Calculated properties

formula, case, method, remark, initial-state ΔBE(O 1s) vs. the O mean in the defect-free film [eV], initial-state O 1s core-level binding energy shift relative to the same atom in the defect-free structure [eV]
amorphous InGaZnO4, "O atom (bonded to 1 In, 1 Ga and 2 Zn; 3.52 Å from the defect) at interstitial H (charge -1; as a hydroxyl; nearest metals Ga at 2.4 Å, In at 2.6 Å, Ga at 2.7 Å, Zn at 2.8 Å and In at 3.3 Å)", r²SCAN, "not checked against measurements; a learned potential made the glass; it may ionize in a larger cell; metals trap two of the electrons, and in HSE06 such forms are almost never as stable as charge +1; without the cell's charged background, about 0.2 eV higher per unit of positive charge; with the core hole its sign may differ", 0.12, -0.38